{"compound": "Hf2BeSi", "space_group": "Amm2", "method": "r2SCAN", "mass per unit volume [g/cm³]": 10.08, "energy relative to competing phases [meV atom⁻¹]": 6, "E_coh [eV/atom]": 5.98, "density of states at the Fermi level [per eV per atom]": 0.48}
{"compound": "hexagonal In6Y7Lu3", "space_group": "P-62m", "method": "r2SCAN", "calculated band-gap energy [eV]": 0.00}
{"compound": "K2TiO3", "space_group": "Cmc21", "method": "r2SCAN", "mass per unit volume [g/cm³]": 2.53, "E_coh [eV/atom]": 5.11, "experimental value": "K2TiO3 (Cmcm): density 3.1 g/cm³"}
{"compound": "trigonal barium zincate", "space_group": "P3_121", "system": "carriers: electrons", "method": "a model fitted to full electron-phonon transport (PBEsol, on bands fitted to HSE06's)", "n-type PF_max (averaged over directions, model fitted to full electron-phonon matrix elements) [μW/(cm K²)]": 1.8}
{"compound": "Ni2In3", "space_group": "P-3m1", "method": "PBEsol with the coupling to phonons", "γ [mJ/(mol K²)]": 4.55}
{"compound": "hexagonal silver(I) fluoride", "space_group": "P6_3/mmc", "method": "HSE06 with spin-orbit coupling", "E_inv (HSE06, negative for inverted bands) [eV]": 1.94, "SOC-included electronic gap at the HSE06 level [eV]": 1.44, "topological gap (HSE06) [eV]": 0.00}
{"compound": "tetragonal Pd2Nb2Li", "space_group": "I4/mmm", "method": "r2SCAN", "mass per unit volume [g/cm³]": 8.77, "energy relative to competing phases [meV atom⁻¹]": 3, "E_coh [eV/atom]": 4.84, "density of states at the Fermi level [per eV per atom]": 0.57}
{"compound": "Li2TiS2", "space_group": "P-3m1", "method": "r2SCAN", "calculated band-gap energy [eV]": 0.47}